{"compound": "cubic BaFeO3", "space_group": "Pm-3m", "system": "Ge on the Fe site (Ge_Fe), site fraction 1/7", "method": "DFT-PBEsol", "remark": "doubtful: the result may have an error that comes from the set-up or the analysis", "highest spin moment of any atom [Bohr magnetons]": 2.804}
{"compound": "Zr2PdS4", "space_group": "I41/amd", "system": "neutral S self-interstitial (S_i), 28-site supercell, all Δμ = 0 relative to the elemental phases", "method": "DFT (LDA)", "remark": "doubtful: it includes the strain energy of another functional's geometry", "E_form [eV]": 0.1}
{"compound": "MnB2GeO6", "space_group": "R-3", "method": "PBEsol+U", "highest spin moment of any atom [Bohr magnetons]": 4.664}
{"compound": "Ti2ZrMoC4", "space_group": "R3m", "system": "(11-20) facet, 7.8 Å thick film", "method": "r2SCAN+D3(BJ)", "N(E) within ~0.2 eV of E_F [states/eV per atom]": 0.338}
{"compound": "InSe3", "space_group": "P1", "method": "optB88-vdW", "remark": "doubtful", "directionally averaged hole effective mass (harmonic mean) [m_e]": 0.932}
{"compound": "NiRhF6", "space_group": "R-3", "method": "DFT-HSE06", "calculated maximum gap around the Fermi energy [eV]": 2.213, "calculated occupied-unoccupied gap [eV]": 2.213, "highest spin moment of any atom [Bohr magnetons]": 1.810}
{"compound": "CaSc2SiN4", "space_group": "Cmcm", "system": "neutral Sc vacancy, 48-atom cell, from the pure elements", "method": "optB86b-vdW", "remark": "doubtful: it includes the strain energy of another functional's geometry", "E_form [eV]": 9.9}
{"compound": "Au4Al", "space_group": "P213", "system": "(001) facet, 3.5 Å thick film", "method": "DFT-r2SCAN", "remark": "doubtful", "N(E) within ~0.2 eV of E_F [states/eV per atom]": 0.304}
{"compound": "Ti3VC2N2", "space_group": "C2/m", "system": "(010) facet, 7.5 Å thick film", "method": "DFT-PBEsol", "γ_surf [J m-2]": 3.2}
{"compound": "Ni3AgIn2", "space_group": "P-6m2", "system": "neutral Ag-on-Ni antisite, 36-atom cell, from the pure elements", "method": "PET-OMat-S (machine-learned potential)", "E_form [eV]": 0.6}
{"compound": "Pb4SnS3Te2", "space_group": "I4mm", "method": "DFT-PBEsol", "mean atomic volume [Å3/atom]": 29}
{"compound": "orthorhombic MgGeN2", "space_group": "Pna21", "system": "Co substituting for Ge, 12.5% Co", "method": "DFT-PBEsol", "net μ_spin per cell [Bohr magnetons]": 3, "highest spin moment of any atom [Bohr magnetons]": 1.840}
{"compound": "RuNi", "space_group": "P3m1", "system": "(11-20) facet, 5.3 Å thick film", "method": "DFT-HSE06", "remark": "doubtful: it includes the strain energy of another functional's geometry", "γ_surf [J m-2]": 1.9}
{"compound": "Ti4Pt3NiGe4", "space_group": "Amm2", "system": "neutral Ge vacancy (V_Ge) (next to 1 Ni, 3 Pt and 6 Ti), 24 atoms/cell", "method": "WC", "net μ_spin per cell [Bohr magnetons]": 0.019, "highest spin moment of any atom [Bohr magnetons]": 0.004}
{"compound": "NiSiO3", "space_group": "C2/c", "system": "(001) facet, 7.3 Å thick film", "method": "PBEsol+DMFT", "largest paramagnetic-state d-shell local moment at long times [Bohr magnetons]": 1.916, "largest instantaneous d-shell magnetic moment [Bohr magnetons]": 1.939}
{"compound": "IrSnS4", "space_group": "P2/m", "system": "freestanding sheet, 2 layers thick", "method": "r2SCAN+rVV10", "E_vac − E_VBM [eV]": 5.9}
{"compound": "monoclinic wolframite ScNbO4", "system": "Ta on the Nb site (Ta_Nb), site fraction 1/4", "method": "DFT-PBEsol", "ΔE_sub [eV]": -0.6}
{"compound": "Ag3MnF7", "space_group": "Cm", "system": "(010) facet, 7.1 Å thick film", "method": "DFT-PBEsol", "electron affinity (EA) [eV]": 5.6}
{"compound": "Ti2Fe2RhPtAl2", "space_group": "P-4m2", "system": "Sn on the Al site (Sn_Al), site fraction 1/8", "method": "DFT-PBEsol", "N(E) within ~0.4 eV of E_F [states/eV per atom]": 0.524, "spin polarisation near the Fermi level [%]": 44.65, "net μ_spin per cell [Bohr magnetons]": 4.959, "highest spin moment of any atom [Bohr magnetons]": 1.039}
{"compound": "Ga3Al3PAs5", "space_group": "P1", "system": "S on the As site (S_As) (site 2 of 5), site fraction 1/10", "method": "DFT (LDA)", "calculated maximum gap around the Fermi energy [eV]": 0.908, "calculated occupied-unoccupied gap [eV]": 0.000}
{"compound": "Ca2AlBiO6", "space_group": "P21/c", "system": "Mo on the Bi site (Mo_Bi), site fraction 1/4", "method": "DFT-HSE06", "calculated maximum gap around the Fermi energy [eV]": 2.046, "calculated occupied-unoccupied gap [eV]": 0.985, "net μ_spin per cell [Bohr magnetons]": 1, "highest spin moment of any atom [Bohr magnetons]": 0.178}
{"compound": "L21 TiCo2Al", "system": "Mn on the Ti site (Mn_Ti), site fraction 1/8", "method": "DFT (LDA)", "remark": "doubtful: it includes the strain energy of another functional's geometry", "ΔE_sub [eV]": 1.5}
{"compound": "Au4Ag3Cd2", "space_group": "C2/m", "method": "DFT-r2SCAN", "mean atomic volume [Å3/atom]": 18}
{"compound": "Y3Co", "space_group": "Pnma", "system": "(001) surface, 12.3 Å film", "method": "DFT-r2SCAN", "N(E) within ~0.2 eV of E_F [states/eV per atom]": 1.248}